Computed values

Q: What does PET-OMat-S (machine-learned potential) give for Mo3In (No. 223)?
A: The lowest ω_opt(Γ) (< 0 if imaginary) is 90.90 cm^-1.

Q: What does HSE06 give for BiSc3In2N6 (No. 156)?
A: The ΔE_f is -0.73 eV atom⁻¹.